Calculated properties

La₄BiAsSe₂ in No. 10, neutral Bi self-interstitial (Biᵢ), supercell of 32 atoms
functional: DFT-r2SCAN
N(E) within ~0.4 eV of EF: 0.438 states/eV per atom

V₃Mn₂ReCo₃Pt₃ in No. 2
functional: MACE-MPA-0 (machine-learned potential)
V/N: 13.2 Å³/atom

La₅Ru₂Zn in No. 69, neutral N interstitial (Nᵢ), 32-atom supercell, referenced to the pure elements
functional: DFT-PBEsol
remark: doubtful: it relaxed to a cell whose proportions differ from the given one's by over 8%
formation enthalpy: -1.48 eV

CoNi₇ in No. 187, Cu-for-Ni substitution (Cu_Ni) (site 1 of 3), 1 out of 21
functional: DFT-PBEsol
N(E) within ~0.4 eV of EF: 1.444 states/eV per atom
spin polarisation in the vicinity of the Fermi level: -69.98 %
total spin moment ms of the cell: 18 Bohr magnetons
largest local magnetic moment (spin contribution): 1.795 Bohr magnetons

(11-20) KYO₂ surface in No. 194, film thickness 5.1 Å
functional: DFT-r2SCAN
electron affinity (EA): 1.03 eV

Sr₂MgAu₃Al₄ in No. 115, neutral Mg-on-Au antisite (Mg_Au) (4-fold site), supercell of 30 atoms
functional: DFT-r2SCAN
average outward breathing displacement of the defect's nearest neighbours: 0.169 Å
largest displacement magnitude among host-lattice atoms: 0.177 Å

(110) CaLaCuGa surface in No. 216, film thickness 7.7 Å
functional: DFT-r2SCAN
work function Φ: 3.24 eV

Mn₂SnS₆ in No. 12
functional: r2SCAN+rVV10
V/N: 19.9 Å³/atom

In2Ga2PSb3 in P3m1, neutral P interstitial, 32-atom cell, from the pure elements
functional: PET-OMat-S (machine-learned potential)
formation enthalpy: 1.84 eV

(001) Ca₂BiF surface in No. 14, film thickness 6.9 Å
functional: DFT-PBEsol
electron affinity (EA): 2.54 eV

Pt₃Ni in No. 187
functional: HISS
N(E) within ~0.4 eV of EF: 0.460 states/eV per atom
spin polarisation in the vicinity of the Fermi level: -1.86 %
largest local magnetic moment (spin contribution): 1.427 Bohr magnetons

Au7AgSn2Sb2 in C2/m, neutral Au vacancy (12-fold site), 24-atom cell
functional: BEEF-vdW
N(E) within ~0.4 eV of EF: 0.416 states/eV per atom

TaMo₃Se₆Te₂ in No. 1
functional: r2SCAN+D3(BJ)
lattice parameter a: 3.397 Å
lattice parameter b: 5.886 Å
length of lattice vector c: 13.67 Å

AuZn₄Ga in No. 123, Ge-for-Ga substitution (Ge_Ga), 1 out of 4
functional: DFT-r2SCAN
lattice parameter a: 3.460 Å
length of lattice vector c: 7.798 Å
mean distance between the dopant and its 10 nearest neighbours: 2.750 Å
change in cell volume per atom: 0.652 %

LiCoSO4F in P-1, Bi substituting for Co (site 1 of 2), 1 in 4
functional: DFT (LDA)
total spin moment ms of the cell: 8 Bohr magnetons
largest local magnetic moment (spin contribution): 2.379 Bohr magnetons

MgCu₂SnTe₄ in No. 111, Cd-for-Cu substitution (Cd_Cu), with 25% cadmium
functional: DFT (LDA)
N(E) within ~0.4 eV of EF: 0.210 states/eV per atom